First-principles data

Calculations on NiAs-type STi (-3.6% [11̄00] uniaxial strain, lateral dimensions fixed) with vdW-DF2 yield a frequency of the lowest Γ-point optical mode (negative values denote imaginary frequencies) of 214.2 cm-1.

Calculations on wurtzite-derived Mg₂N₃P with DFT (PBEsol) yield a frequency of the lowest Γ-point optical mode (negative values denote imaginary frequencies) of 229.9 cm-1, a direction-averaged optical dielectric constant of 4.297 and a static refractive index n(0) averaged over directions of 2.073.

Calculations on ordered Si₀.₅Ge₀.₅ (No. 38) (same cell size and shape as SiSn) with GFN1-xTB (tight binding) yield a frequency of the lowest Γ-point optical mode (negative values denote imaginary frequencies) of 69.91 cm-1.

Calculations on O₈Pb₃Ta₂ (No. 166) with DFT (PBEsol) yield a frequency of the lowest Γ-point optical mode (negative values denote imaginary frequencies) of -49.34 cm-1, a direction-averaged optical dielectric constant of 5.301, a static refractive index n(0) averaged over directions of 2.303 and a linear birefringence (e-ray index minus o-ray index) of 0.067.